Computed values

## CoNi2Cu2Al5 (P4mm, tetragonal), (110) surface, 8.2 Å film
LDA results
work function Φ: 4.72 eV

## Sc4AsS3 (I4/mmm, tetragonal)
PBEsol results
DOS near EF (about ±0.2 eV): 0.463 states/eV per atom
G_VRH: 59.42 GPa
VRH-averaged elastic modulus E: 149.9 GPa
elastic stiffness constant C11: 248.5 GPa
elastic stiffness constant C12: 33.32 GPa
elastic stiffness constant C13: 31.60 GPa

## C49 TiSi2 (Cmcm), (110) surface, 10.2 Å film
HSE06 results
theoretical band-gap energy: 0.00 eV
experiment: bulk TiSi2 (C49, Cmcm): band gap = 0 eV (metallic, no gap)

## ScNb2O6 (P21/c, monoclinic)
PBEsol+DMFT results
largest long-lived d-shell local moment in the paramagnetic state: 0.204 Bohr magnetons
largest instantaneous d-shell magnetic moment: 1.407 Bohr magnetons
quasiparticle mass renormalization: 1.220

## K2IrF6 (P-3m1, trigonal), Cs_K, 1 in 6
HISS results
remark: doubtful: the cells may differ in a second way, such as a distortion that only some of them made, so their differences needn't come from the stated change
theoretical max. energy gap near EF: 3.379 eV
theoretical energy gap between occupied and unoccupied states: 3.379 eV
largest on-site spin moment: 0.639 Bohr magnetons

## SrPt2Ge (P63/mmc), (10-10) surface, 3.8 Å film
WC results
remark: doubtful: it includes the strain energy of another functional's geometry
E_surf: 1.72 J/m^2

## CoNi3Cu2 (P4mm)
EAM (force field) results
elastic stiffness constant C44: 108.8 GPa
νH: 0.294
longitudinal acoustic velocity (polycrystalline average): 5.380 km s⁻¹
polycrystalline shear wave velocity: 2.904 km s⁻¹
elastic Debye temperature θD: 430.9 K

## TiPd2 (I4/mmm), Zr substituting for Ti, 1 in 9
r2SCAN results
a-axis length: 3.276 Å
c-axis lattice parameter: 8.667 Å
mean dopant-site bond length (CN = 14): 2.927 Å
change in cell volume per atom: 1.448 %

## HfTaSSe3 (Pm, monoclinic), sheet, 2 layers
rev-vdW-DF2 results
remark: doubtful
work function Φ: 5.18 eV

## FeAl (Pm-3m, cubic), Nb_Fe, 1 in 16
r2SCAN results
remark: doubtful
DOS near EF (about ±0.4 eV): 0.497 states/eV per atom
spin polarization around the Fermi energy: -53.02 %
net spin magnetisation per cell: 20.52 Bohr magnetons
largest on-site spin moment: 2.500 Bohr magnetons

## LaPd9In2 (P4/mmm, tetragonal), neutral V_Pd (site 1 of 4), 24-atom cell
PBEsol results
DOS near EF (about ±0.4 eV): 0.670 states/eV per atom

## Ti2Ni (I4/mcm, tetragonal)
r2SCAN+rVV10 results
DOS near EF (about ±0.4 eV): 1.397 states/eV per atom

## HfSn3O8 (Cm, monoclinic), neutral V_O (site 6 of 8), 36-atom cell
HSE06 results
average outward displacement of the defect's nearest neighbors: -0.007 Å
displacement d_max of the most displaced host atom: 0.200 Å

## Sn2Se3 (Pnma, orthorhombic), (001) surface, 14.3 Å film
MS1 results
electron affinity χ: 4.58 eV

## inverse Heusler Mn2CoGa (F-43m, cubic), In_Mn (next to 4 Co and 4 Mn), 1 in 16
r2SCAN results
remark: doubtful
ΔE_sub: 0.90 eV

## CoNiCu4 (P3m1)
PBEsol results
a-axis length: 2.489 Å
c-axis lattice parameter: 12.28 Å
ρ_calc: 9.369 g/cm3
nearest-neighbor distance averaged over all atoms: 2.466 Å
minimum distance between any two atoms: 2.419 Å

## Sc2IrCoGa4 (Amm2)
PBEsol results
DOS near EF (about ±0.2 eV): 0.686 states/eV per atom
G_VRH: 42.91 GPa
VRH-averaged elastic modulus E: 115.7 GPa
νH: 0.348
longitudinal acoustic velocity (polycrystalline average): 4.752 km s⁻¹
polycrystalline shear wave velocity: 2.294 km s⁻¹

## PdPb2 (I4/mcm, tetragonal), (100) surface, 13.8 Å film
HSE06 results
remark: doubtful: it includes the strain energy of another functional's geometry
E_surf: 0.56 J/m^2

## Ca4GeS5, (100) film, about 9 Å thick (on the ordered crystal's own axes), with Cd for the outermost Ca
PBEsol results
nearest-neighbor distance averaged over all atoms: 2.548 Å
geometric thickness (center to center of the outermost atoms): 8.046 Å
minimum distance d_min from a substitution site to any atom in the rest of the slab: 2.504 Å

## FeGa3 (P42/mnm, tetragonal), Rh_Fe, 1 in 8
PBEsol results
remark: doubtful: the moment doesn't fit the electron count, so bands are partly filled on this k-mesh
net spin magnetisation per cell: 0.852 Bohr magnetons
largest on-site spin moment: 0.327 Bohr magnetons

## FrZnAs (P-6m2, hexagonal), (11-20) surface, 4.2 Å film
HSE06 results
ionization energy: 3.14 eV

## YSc2In2N5 (I4/mmm, tetragonal), (110) surface, 4.6 Å film
HSE06 results
ionization energy: 4.21 eV

## FrKAg2Te2 (P-3m1, trigonal), Bi_Te, 1 in 8
r2SCAN results
a-axis length: 4.813 Å
c-axis lattice parameter: 10.71 Å
mean dopant-site bond length (CN = 3): 2.795 Å
change in cell volume per atom: 1.164 %

## MgScRhPt (F-43m, cubic), neutral V_Pt, 32-atom cell, from the pure elements
HSE06 results
remark: doubtful: it includes the strain energy of another functional's geometry
defect formation energy: 2.80 eV

## Nb4CrN5 (I4/m), (100) surface, 10.3 Å film
HSE06 results
spin polarization around the Fermi energy: 11.79 %
largest on-site spin moment: 3.060 Bohr magnetons

## UCu2Ge2 (I4/mmm, tetragonal), (100) surface, 6.0 Å film
BEEF-vdW results
work function Φ: 4.27 eV

## Mg14YSn (Amm2), neutral Mg vacancy (site 4 of 7), 32-atom cell
r2SCAN results
DOS near EF (about ±0.4 eV): 0.424 states/eV per atom

## Ac2PH2Br (P-3m1, trigonal), neutral O_i, 24-atom cell, from the pure elements
MS1 results
remark: doubtful: it includes the strain energy of another functional's geometry
defect formation energy: -3.51 eV

## TiRu, (110) film, about 9 Å thick
WC results
work function Φ: 4.61 eV

## Ba2ZnNAs (P21/m, monoclinic)
r2SCAN results
ΔEf: -0.96 eV atom⁻¹

## WPd12 (Im-3, cubic), (001) surface, 3.7 Å film
PET-MAD-S 1.6 (machine-learned potential) results
E_surf: 1.97 J/m^2

## Zr4Al (I4/m, tetragonal), (001) surface, 4.2 Å film
HSE06 results
work function Φ: 3.26 eV